Simulation summary

Within DFT (PBEsol), monoclinic SrH$_{2}$PbO$_{2}$Br$_{2}$ (Cm) is found to have a heat of formation of -1.63 eV atom⁻¹.
Within N12, tetragonal calcium gold manganese silicide (CaAuMnSi$_{2}$) (I-4m2) is found to have an elastic tensor component C$_{13}$ of 71.23 GPa, an elastic tensor component C$_{33}$ of 187.1 GPa, an elastic tensor component C$_{44}$ of 64.03 GPa, a largest on-site spin moment of 2.540 Bohr magnetons, a Hill-averaged Poisson ratio of 0.253 and a polycrystalline longitudinal sound velocity of 4.869 km/s.
Within HSE06 hybrid DFT, D022 NbGa$_{3}$ (+1.6% uniaxial strain along [001]) is found to have a calculated E$_{gap}$ of 0.00 eV.
Within r2SCAN meta-GGA, orthorhombic Bi$_{2}$SeO$_{6}$ (Ccce) is found to have a calculated lowest direct bandgap of 2.769 eV.
monoclinic lead sesquioxide (Pb$_{2}$O$_{3}$) (P2$_{1}$/c) (+3% uniaxial strain along [100]) was studied in r2SCAN meta-GGA, where its lattice parameter a equals 7.829 Å, its lattice parameter b equals 5.629 Å, its cell parameter along the c axis equals 7.833 Å, its mass per unit volume equals 9.684 g/cc, its average nearest-neighbor distance ⟨d$_{NN}$⟩ equals 2.187 Å and its min. Pb–1NN distance equals 2.130 Å. As measured, unstrained Pb2O3 (monoclinic, P21/c) has a density of 10.05 g/cm³.
Within r2SCAN meta-GGA, trigonal zirconium cobalt phosphide (ZrCo$_{2}$P$_{2}$) (P-3m1) is found to have a density of states within about 0.2 eV of the Fermi energy of 0.814 states/eV per atom.
Within M06-2X, monoclinic magnesium zinc lead bromide (MgZnPb$_{2}$Br$_{8}$) (C2/m) is found to have a calculated E$_{gap}$ of 5.88 eV.
Within r²SCAN+D3(BJ)-ATM, tetragonal Hg$_{2}$SnGeP$_{4}$ (I-4) is found to have an atomic volume of 23.6 Å³ per atom.
trigonal barium indium tin hydride (BaInSnH) (P3m1) was studied in DFT (PBEsol), where its atomic volume equals 25.5 Å³ per atom.
LaInF6 (Fm-3m) (-1% biaxial strain in the (001) plane) was studied in HSE06 hybrid DFT, where its wavenumber of the lowest-lying optical phonon at the Brillouin zone centre (negative if imaginary) equals -50.45 1/cm.
trigonal cesium zinc bismuth bromide (CsZnBiBr$_{6}$) (P312) was studied in r²SCAN+D3(BJ), where its atomic volume equals 38.9 Å³ per atom.
Within DD-r²SCANH, tetragonal potassium gold hydride (KAuH$_{3}$) (I4/mmm) is found to have a calculated E$_{gap}$ of 3.35 eV.
Within vdW-DF, Ba2Zn2SiSn (P-6m2) is found to have a heat of formation of -0.52 eV atom⁻¹.
Within r2SCAN meta-GGA, tetragonal BeCdSi$_{2}$As$_{4}$ (I-4) is found to have a K$_{0}$ of 75 GPa.
Ti4C3 (I4/mmm) was studied in rev-vdW-DF2, where its density of states within about 0.2 eV of the Fermi energy equals 0.380 states/eV per atom.
Within MACE-MPA-0 (machine-learned potential), CuGaO<sub>4</sub>Si (#74) is found to have a wavenumber of the lowest-lying optical phonon at the Brillouin zone centre (negative if imaginary) of -78.34 1/cm.